When a C atom (in C10H10ClHf; bonded to H, 2 C and Hf; one of 10 alike) of the adsorbed product of the step O-H* + HfCp2Cl2 → O-Hf(C5H5)2Cl* + HCl on α-cristobalite SiO₂ (101) with silanol number αOH = 4.9 nm⁻² (single silanols) (coverage 0.61 per nm²) is calculated with HSE06 ΔSCF on r²SCAN+rVV10 geometries (remark: not checked against measurements; the product may have lower forms), the core-level C 1s binding-energy shift (relative to C bonded to H, 2 C and Hf in gaseous HfCp2Cl2) is 0.04 eV.
We ran r²SCAN ΔSCF on r²SCAN+rVV10 geometries on a C atom (in C4H12NSi; bonded to 3 H and Si; one of 2 alike) of reacted SiMe3(NMe2) (split into C4H12NSi (on Al and O) and CH3 (on Al)) on bare non-crystalline Al₂O₃ (coverage 0.90 per nm²) (remark: not checked against measurements; one small patch, and a learned potential made the glass; other products may be lower) and found that its EB(C 1s) − EB(C 1s of C bonded to 3 H and one Si in SiMe3(NMe2) gas) is 0.56 eV, its initial-state contribution to the C 1s core-level shift relative to C bonded to 3 H and Si in gas-phase SiMe3(NMe2) is 1.35 eV and its final-state contribution to the C 1s core-level shift relative to C bonded to 3 H and Si in gas-phase SiMe3(NMe2) is -0.79 eV.